With HSE, we obtain for MgRuRhSb (space group F-43m) a calculated band gap with spin-orbit coupling of 0.00 eV.

With r²SCAN, we obtain for Ca5Rh2Ag (space group I4/mcm) a states at the Fermi level of 0.48 per eV per atom.

Calculations on iridium-193 Mössbauer spectra of In6IrSr (space group Pmma, orthorhombic) with r²SCAN yield an isomer shift against Ir metal (Ir) of -0.57 mm/s.

Calculations on CaGa2O4 (monocalcium gallate) (space group Fd-3m, cubic) with HSE yield a calculated least direct gap of 4.59 eV and a calculated band gap with spin-orbit coupling of 4.55 eV.

With r²SCAN, we obtain for NiMn4Hf5 (space group P4/mmm, tetragonal) a largest spin moment within a sphere of 3.46 μB.

With r²SCAN+rVV10, we obtain for BiGaMg (space group F-43m, cubic) a band centre from the valence band top (filled shells, Bi 6p) of -2.36 eV.

Calculations on KTeF5 (space group Pbcm) with HSE yield a calculated least direct gap of 7.01 eV, a calculated band gap with spin-orbit coupling of 6.79 eV and a calculated least direct gap with spin-orbit coupling of 6.92 eV.

With r²SCAN, we obtain for Cu2Pd8Ni (space group C2/m, monoclinic) a site moments (Ni) of 1.26 μB and a site moments (Cu) of 0.04 μB.

Calculations on SnCuTlCl6 (space group P-31c, trigonal) with r²SCAN+rVV10 yield a field gradient Vzz (Sn) of 0.27 ×10²¹ V/m², a field gradient's asymmetry (Sn) of 0.00, a field gradient Vzz (Cl) of 15.7 ×10²¹ V/m², a field gradient's asymmetry (Cl) of 0.50, a quadrupole coupling size (Cl) of 31.0 MHz and a highest NQR line (Cl) of 16.1 MHz.

Calculations on Ba2RbSbO5 (space group Immm, orthorhombic) with r²SCAN yield an electrons per atom (filled shells, Sb 5p) of 1.1, a band centre from the valence band top (filled shells, Sb 5p) of -3.86 eV, an electrons per atom (filled shells, O 2p) of 5.3 and a band centre from the valence band top (filled shells, O 2p) of -1.52 eV.

With r²SCAN, we obtain for Nb2PbRb2O7 (space group Imm2, orthorhombic) an electron mass (along c) of 0.62 m_e and an electron mass (along a) of 2.5 m_e.

Calculations on AgNi3Hf8 (space group P4/mmm, tetragonal) with r²SCAN yield a states at the Fermi level per eV per atom of its element (Hf 5d) of 0.61, a states at the Fermi level per eV per atom of its element (Ni 3d) of 0.50 and a states at the Fermi level per eV per atom of its element (Ag 4d) of 0.051.

Calculations on Ag2NiCr2S6 (space group C2/m) with r²SCAN yield an electrons per atom (filled shells, Ag 4d) of 9.8, a band centre from the valence band top (filled shells, Ag 4d) of -3.74 eV, an electrons per atom (filled shells, Ni 3d) of 8.4, a band centre from the valence band top (filled shells, Ni 3d) of -3.03 eV, an electrons per atom (filled shells, Cr 3d) of 4.7 and a band centre from the valence band top (filled shells, Cr 3d) of -2.24 eV.

Calculations on Sc6P5Se (space group C2/m, monoclinic) with r²SCAN yield a states at the Fermi level per eV per atom of its element (Sc 3d) of 0.28, a states at the Fermi level per eV per atom of its element (P 3p) of 0.049 and a states at the Fermi level per eV per atom of its element (Se 4p) of 0.040.

With r²SCAN, we obtain for Gd3SbO3 (space group C2/m, monoclinic) an energy above hull of 13 meV/atom, a cohesive energy of 6.34 eV/atom, a density of 7.89 g/cm³ and a formation energy with spin-orbit coupling of -3.032 eV/atom.

With r²SCAN, we obtain for CrV5 (space group Cmmm, orthorhombic) a Curie Weiss temperature of 23 K.